Simulation summary

Compound; Symmetry; Functional; Result
intermetallic LaRhGa3; Cmcm; DFT-r2SCAN; formation energy -0.82 eV per atom
Rb3Ru2O8 (rubidium ruthenium oxide); R-3m; DFT-HSE06; "sizes of the largest moments within atomic spheres (Ru) 0.62 μB; sizes of the largest moments within atomic spheres (O) 0.14 μB"
intermetallic WNi6Rh; I4/mmm; DFT-r2SCAN; "magnetisation 0.29 T; spin polarisation at Fermi level -43 %"
HgMnI2 (mercury manganese iodide); R-3m; r²SCAN+U+rVV10; "mean Bader charge (Hg) -0.01 e; mean Bader charge (Mn) 1.20 e; mean Bader charge (I) -0.60 e"
LiGd2AsS2; Immm; DFT-r2SCAN; magnetic moment 0.00 μB per atom
Rb2CeAcSe4 (rubidium cerium actinium selenide); P2/m; r²SCAN+rVV10; electron effective mass 24.00 electron masses
intermetallic VRhPt; Amm2; DFT-r2SCAN; "states at Fermi level with spin-orbit coupling 0.80 per eV per atom; cohesive energy with spin-orbit coupling 5.51 eV/atom"
Tl2GaTiCl6; P-1; r²SCAN+U+rVV10; "electrons per atom (filled shells, Ti 3d) 2.4; band centre from the valence band top (filled shells, Ti 3d) -2.58 eV; electrons per atom (filled shells, Cl 3p) 5.4; band centre from the valence band top (filled shells, Cl 3p) -3.21 eV"
KBa2UO5 (potassium barium uranium oxide); Immm; r²SCAN+U; "mean Bader basin volume (K) 23.0 Å³; mean Bader basin volume (Ba) 26.0 Å³; mean Bader basin volume (U) 15.2 Å³; mean Bader basin volume (O) 17.4 Å³"
intermetallic ScAu2In2; Pmmn; DFT-r2SCAN; "absorption of a small sphere in water (400 to 700 nm) 14 μm²/μm³; absorption of a small sphere in water (700 to 1350 nm) 4.6 μm²/μm³"
intermetallic Sc2CoNi; P4/mmm; DFT-r2SCAN; "quadrupole coupling size (Co) 10.1 MHz; highest NQR line (Co) 2.16 MHz; field gradient Vzz (Ni) -0.29 ×10²¹ V/m²; field gradient's asymmetry (Ni) 0.00; quadrupole coupling size (Ni) 1.12 MHz; highest NQR line (Ni) 0.561 MHz"
intermetallic LaZnGa2Al; I-4m2; DFT-r2SCAN; "plasma frequency 3.59 eV; rms Fermi velocity 5.77 ×10⁵ m/s; resistivity times mean free path 23.8 ×10⁻¹⁶ Ω m²; lowest plasma frequency 3.50 eV; highest plasma frequency 3.63 eV; resistivity times mean free path along best axis 23.3 ×10⁻¹⁶ Ω m²"